α-cristobalite SiO2(101) slab terminated with F at an areal density of 4.9 nm⁻², etch step (*O)2SiF2 + ClF3(g) → (*O)SiF3 + *OClF2 (ClF3 breaking the Si-O back bond; once the site has reacted with 1 HF), 1.63 nm² cell
functional: transition-state theory on HSE06-D3(BJ)//r²SCAN+rVV10 with a ωB97M-V cluster correction
remark: r2SCAN+rVV10 missed its lab check on barriers; a lower path may exist
log10 of the rate of crossing the barrier in s⁻¹ (from the gas at 1 Torr, per free site, 25 °C): -12.2
log10 of the rate of crossing the barrier in s⁻¹ (from the gas at 1 Torr, per free site, 250 °C): -6.8
log10 of the rate of crossing the barrier in s⁻¹ (from the gas at 1 Torr, per free site, 600 °C): -3.8
log10 of the rate constant of crossing the barrier in s⁻¹ (from the adsorbed state, 25 °C): -5.0
log10 of the rate constant of crossing the barrier in s⁻¹ (from the adsorbed state, 250 °C): 1.8
log10 of the rate constant of crossing the barrier in s⁻¹ (from the adsorbed state, 600 °C): 5.5

F-terminated Si(100)-(2×1), one F per dimer atom, etch step (*Si)2(*SiF)Si• + HBr(g) → (*Si)2(*SiF)SiBr + H(g) (the dangling bond taking Br from HBr), 1.18 nm² cell
functional: transition-state theory on r²SCAN+rVV10
remark: this method missed its lab check on barriers; semilocal DFT tends to lower or remove radicals' barriers
log10 of the rate of crossing the barrier in s⁻¹ (from the gas at 1 Torr, per free site, 25 °C): -0.4
log10 of the rate of crossing the barrier in s⁻¹ (from the gas at 1 Torr, per free site, 250 °C): 1.5
log10 of the rate of crossing the barrier in s⁻¹ (from the gas at 1 Torr, per free site, 600 °C): 2.7
log10 of the rate constant of crossing the barrier in s⁻¹ (from the adsorbed state, 25 °C): 4.7
log10 of the rate constant of crossing the barrier in s⁻¹ (from the adsorbed state, 250 °C): 8.4
log10 of the rate constant of crossing the barrier in s⁻¹ (from the adsorbed state, 600 °C): 10.4

clean Si(001)-2×1 with a single Ge atom immediately beneath the site, reaction SiH3CH3(g) → SiH2CH3* + H* (dissociative adsorption) at the two atoms of one dimer (bare Si and bare Si), 2.36 nm² cell
functional: transition-state theory on r²SCAN+rVV10
remark: this method missed its lab check on barriers
log10 of the rate of crossing the barrier in s⁻¹ (from the gas at 1 Torr, per free site, 400 °C): 3.5
log10 of the rate of crossing the barrier in s⁻¹ (from the gas at 1 Torr, per free site, 600 °C): 3.2
log10 of the rate of crossing the barrier in s⁻¹ (from the gas at 1 Torr, per free site, 800 °C): 3.0
log10 of the rate of crossing the barrier in s⁻¹ (from the gas at 1 Torr, per free site, 1000 °C): 2.9
log10 of the rate constant of crossing the barrier in s⁻¹ (from the adsorbed state, 400 °C): 10.0
log10 of the rate constant of crossing the barrier in s⁻¹ (from the adsorbed state, 600 °C): 10.5